Computed values

compound & symmetry & theory & shear modulus [GPa] & Young's modulus [GPa] \\
\hline
tetragonal Hg2SnSiP4 & I-4, no. 82 & r2SCAN & 37 & 96 \\
cubic PbW2O8 & P2_13, no. 198 & r2SCAN & 27 & 73 \\
monoclinic MnPd8Cu2 & C2/m, no. 12 & r2SCAN & 55 & 150 \\
orthorhombic Cu3Pt3Ru4Ir2O24 & Immm, no. 71 & r2SCAN & 84 & 226 \\
trigonal HfTiW2C4 & P-3m1, no. 164 & r2SCAN & 225 & 549 \\
orthorhombic CdIn2Sn2Se2S6 & Imm2, no. 44 & r2SCAN+rVV10 & 24 & 64 \\
chalcopyrite copper aluminum telluride & - & r2SCAN & 27 & 70 \\
hexagonal Ba3O2(O2) & P6_3mc, no. 186 & r2SCAN & 13 & 35 \\
orthorhombic SrB12O19 & Pmn2_1, no. 31 & r2SCAN & 153 & 350 \\
orthorhombic MgHfAs2 & Pnnm, no. 58 & r2SCAN & 60 & 148 \\
BeBCN3 & C2221 & r2SCAN & 341 & 774 \\
tetragonal Pd4PtZnI & P4/mmm, no. 123 & r2SCAN & 33 & 90 \\